Calculated properties

Crystal & Space group & Case & Theory & Remark & Surface energy per unit area [J/m²] \\
\hline
AgCo & P4/nmm & (1 1 0) face, 5.8 Å thick & GGA-PBEsol & - & 1.62 \\
ε-SnAg3 & - & (1 0 0) face, 4.8 Å thick & vdW-DF-C09 & doubtful: it includes the strain energy of another functional's geometry & 1.07 \\
Cu2Sb & P4/nmm & (0 0 1) face, 18.4 Å thick & MACE-MPA-0 (machine-learned potential) & - & 0.35 \\
SnGeSe2 & R3m & (11-20) face, 8.2 Å thick & GGA-PBE & - & 0.17 \\
HfTiGe2Si2 & C2 & (100) surface, 6.5 Å film & LDA & doubtful: it includes the strain energy of another functional's geometry & 1.93 \\
ZrHf & R-3m & (10-10) face, 6.4 Å thick & vdW-DF-cx & doubtful: it includes the strain energy of another functional's geometry & 1.91 \\
Pt2Mo & Immm & (0 0 1) face, 4.1 Å thick & GGA-PBEsol & - & 2.83 \\
Li2F & P-3m1 & (11-20) face, 7.2 Å thick & r²SCAN & doubtful: it includes the strain energy of another functional's geometry & 0.50 \\